Calculations on Zn3Cu2Ni [P-3m1] with r²SCAN yield a cell volume per atom of 12.1 Å³ per atom.
Calculations on Mo8Nb2Ta [C2/m] with r²SCAN+rVV10 yield a density of states N(E) averaged over approximately EF ± 0.4 eV of 0.502 states/eV per atom.
Calculations on a sheet of AlAsSiS [P3m1] (1 layer thick) with r²SCAN+D4+SOC yield a formation energy per atom of -0.55 eV atom⁻¹.
With HSE06, we obtain for a neutral Ti antisite on the Ta site in CuCo3TaTi [R3m] (24-atom cell, μi = μi(pure element)) (remark: doubtful: it includes the strain energy of another functional's geometry) an energy of formation of -0.11 eV.
With HSE06, we obtain for the (11-20) surface of Mg2Zn3Se4Te [R3m] (8.2 Å film) an EA of 3.37 eV.
Calculations on the (101) surface of CaAu4Ag2 [I4/mmm] (4.3 Å film) with r²SCAN yield a density of states N(E) averaged over approximately EF ± 0.2 eV of 0.341 states/eV per atom.
With TASK, we obtain for the (110) face of Bi3Te2Se2 [C2/m] (film 8.3 angstroms in thickness) an IP of 4.25 eV.
With PET-OMat-S (machine-learned potential), we obtain for Al8Ni2Pt3AgIr2 [Amm2] (remark: doubtful: it relaxed to a cell whose proportions differ from the given one's by over 8%) a cell volume per atom of 14.2 Å³ per atom.
With PBEsol, we obtain for a sheet of NbS2 [R3m] (2 layers) a work function φ of 5.39 eV.
With HSE06, we obtain for the (11-20) face of calcium nitride chloride [P63/mmc] (film 9.0 angstroms in thickness) an EA of 1.65 eV.
With r²SCAN, we obtain for Ni incorporated on the B sublattice in wurtzite boron nitride (1/36 substitution) a total magnetic moment per cell of 3 Bohr magnetons and a highest spin moment of any atom of 1.599 Bohr magnetons.
With PBEsol, we obtain for the (100) surface of Y2Pt2In [P4/mbm] (15.4 Å film) a work function φ of 3.30 eV.
With r²SCAN, we obtain for Ga5VTi4 [P4/mmm] a formation energy per atom of -0.47 eV atom⁻¹.
With optB88-vdW, we obtain for W3MoSe4Te4 [Pm] a density of states N(E) averaged over approximately EF ± 0.4 eV of 0.289 states/eV per atom, a G_VRH of 20.83 GPa, a VRH Young's modulus of 53.11 GPa and a Poisson's ratio (Hill) of 0.275.
Calculations on a neutral Mo-site vacancy (next to 3 S and 3 Se) in Mo2WS3Se3 [P3m1] (simulation box of 36 atoms) with r²SCAN+D3(BJ)-ATM (remark: doubtful: the moment doesn't fit the electron count, so bands are partly filled on this k-mesh) yield a calculated energy of the lowest unoccupied state relative to the highest occupied state of 0.000 eV.
With r²SCAN, we obtain for Sn2CoCe2La4 [Amm2] a magnetic moment per atom of 0.34 Bohr magnetons per atom.
Calculations on the (11-20) surface of Ca2BiSb [R3m] (9.8 Å film) with PBEsol yield a density of states N(E) averaged over approximately EF ± 0.2 eV of 0.470 states/eV per atom.
Calculations on the (100) surface of AuTlS2 [P4/mbm] (11.1 Å film) with HSE06 yield a surface energy γ of 0.12 J m⁻².
With PBEsol, we obtain for AlCuRu [F-43m] a calculated energy of the lowest unoccupied state relative to the highest occupied state of 0.000 eV.
Calculations on Si incorporated on the Ga sublattice (site 3 of 3) in Ga4AgIr3Sr2 [C222] (1/12 substitution) with r²SCAN yield a density of states N(E) averaged over approximately EF ± 0.4 eV of 0.447 states/eV per atom.
With r²SCAN, we obtain for the (100) face of LaCaBa [P4/nmm] (film 7.8 angstroms in thickness) a density of states N(E) averaged over approximately EF ± 0.2 eV of 1.631 states/eV per atom.
Calculations on a neutral Al antisite on the Co site in AlGa4Co [I4/mcm] (24-atom cell, μi = μi(pure element)) with r²SCAN+rVV10 yield an energy of formation of 1.94 eV.
Calculations on the (11-20) surface of Cs4ZnAs2 [R-3m] (15.4 Å film) with optB88-vdW yield a calculated minimum direct band gap of 0.463 eV.
With r²SCAN, we obtain for a neutral Ge antisite on the Au site (next to 6 Sb) in Au4GeSb3 [Pm-3m] (simulation box of 32 atoms) (remark: doubtful) a density of states N(E) averaged over approximately EF ± 0.4 eV of 0.458 states/eV per atom.
Calculations on a neutral As-site vacancy in AsP3 [R3m] (simulation box of 64 atoms) with rVV10 yield an average outward displacement of the defect's nearest neighbors of -0.070 Å and a maximum host-atom displacement of 0.151 Å.
Calculations on Cu3NiSr2Si2 [P3m1] with r²SCAN yield a density of states N(E) averaged over approximately EF ± 0.2 eV of 0.378 states/eV per atom.
With r²SCAN+D3(BJ), we obtain for a sheet of Ti2SbTe2 [R-3m] (3-layer) a mean distance to the closest neighbouring atom of 2.764 Å, a height difference Δz between the highest and lowest atoms of 26.28 Å and an average layer-to-layer distance of 9.825 Å.
With HISS, we obtain for the (001) surface of Ca3InN3 [Cmcm] (7.5 Å film) an EA of 2.71 eV.
Calculations on the (100) face of ZnCa2N2 [I4/mmm] (film 3.6 angstroms in thickness) with LDA yield an EA of 1.39 eV.
Calculations on a sheet of Hf3Ta2Se10 [C2/m] (2 layers) with r²SCAN+D3(BJ) yield a work function φ of 5.27 eV.
With PBEsol+DMFT, we obtain for Ti2Sn [P63/mmc] a largest long-lived d-shell local moment in the paramagnetic state of 0.229 Bohr magnetons and a maximum equal-time d-shell moment of 1.695 Bohr magnetons.
Calculations on Ba2S [P4/nmm] with SCAN+rVV10 yield a density of states N(E) averaged over approximately EF ± 0.4 eV of 0.762 states/eV per atom.